Computed values

## Ni7GdO12 (Im-3, #204), (301) surface plane
r²SCAN results
surface energy: 1.78 J/m²

## gupeiite (Fe3Si)
r²SCAN results
net moment: 1.64 μB per atom
experiment: saturation moment per atom = 1.27 μB (D0_3, 6.5 K, bulk, prepared at 800 C)

## ZnSr2S3 (Pnma, #62)
r²SCAN+rVV10 results
bulk modulus: 55 GPa

## half-Heusler PtScSb
HSE06 results
theoretical least direct gap: 1.40 eV
theoretical band gap with spin-orbit coupling: 0.79 eV